Computed values

* ScHfZn2 [P4/mmm, tetragonal], neutral scandium on the zinc site, 32-atom cell, from the pure elements: PET-OMat-S (machine-learned potential) E_f 1.63 eV
* La3SeS2 [P-3m1], neutral La vacancy (next to 6 S), 24-atom cell, from the pure elements: DFT (PBEsol) (remark: doubtful) E_f 2.80 eV
* Sr4PdZn3 [Pmm2, orthorhombic], neutral strontium vacancy (next to 2 Pd and 4 Zn), 32-atom cell, from the pure elements: DFT (PBEsol) E_f 1.93 eV
* Cd2Hg3Se2Te3 [Cm, monoclinic], neutral tellurium vacancy (next to 4 Cd), 30-atom cell, from the pure elements: r2SCAN meta-GGA E_f 2.74 eV
* Bi2STeI2, neutral Bi vacancy (next to 3 I, 2 S and 1 Te) in a sheet, 36-atom cell, from the pure elements: AM05 (remark: doubtful: it includes the strain energy of another functional's geometry) E_f 2.33 eV
* IrRh7 [Fm-3m, cubic], neutral rhodium vacancy (next to 2 Ir and 10 Rh), 32-atom cell, Rh-rich: r2SCAN meta-GGA E_f 1.88 eV
* MnRuIrGa [R3m, rhombohedral], neutral ruthenium on the gallium site, 32-atom cell, from the pure elements: DFT (PBEsol) E_f 2.58 eV
* Fe2Pd3Ni3 [Pmmm, orthorhombic], neutral palladium on the iron site, 32-atom cell, from the pure elements: r2SCAN meta-GGA E_f 0.52 eV
* Be2Zn2STe3 [P-4m2, tetragonal], neutral tellurium vacancy (next to 4 Zn), 32-atom cell, from the pure elements: PET-OMAD-S (machine-learned potential) E_f 2.77 eV
* Ti3Mo2Al2C3 [R3m, rhombohedral], neutral carbon vacancy (site 3 of 3), 40-atom cell, from the pure elements: DFT (PBEsol) E_f 2.42 eV
* CuInS2 [R3m], neutral Cu-on-In antisite, 28-atom cell, from the pure elements: DFT-LDA (remark: doubtful: it includes the strain energy of another functional's geometry) E_f 0.49 eV
* MnAuCuAl [F-43m, cubic], neutral gold on the manganese site, 32-atom cell, from the pure elements: r2SCAN meta-GGA E_f 0.72 eV
* Zr3CoAl3Sn2 [P31m, trigonal], neutral aluminum vacancy, 27-atom cell, from the pure elements: MACE-MPA-0 (machine-learned potential) E_f 1.68 eV
* ScTi2Pt9 [P4/mmm, tetragonal], neutral hydrogen interstitial, 24-atom cell, from the pure elements: DFT (PBEsol) E_f 0.54 eV
* Ti2RhNiSb2 [R3m], neutral Ni vacancy, 24-atom cell, from the pure elements: WC (remark: doubtful: it includes the strain energy of another functional's geometry) E_f 0.91 eV
* La2PtZn3Ga4 [P-4m2, tetragonal], neutral native gallium interstitial, 30-atom cell, from the pure elements: r2SCAN meta-GGA E_f 1.42 eV